First-principles data

## amorphous InGaZnO4 of low density (4.75 g/cm³), Ga atom (bonded to 5 O; 3.29 Å from the defect) at interstitial H (charge +1; as a hydroxyl; nearest metals Zn at 2.6 Å, In at 2.6 Å, In at 2.7 Å, Ga at 3.3 Å and Ga at 3.6 Å)
DFT-r2SCAN results
remark: not checked against measurements; a learned potential made the glass; includes a lasting rearrangement of the glass; without the cell's charged background, about 0.2 eV higher per unit of positive charge; with the core hole its sign may differ
initial-state ΔBE(Ga 1s) vs. the Ga mean in the defect-free film: -0.07 eV
ΔEB(Ga 1s, initial state) with respect to the same site in the defect-free cell: 0.08 eV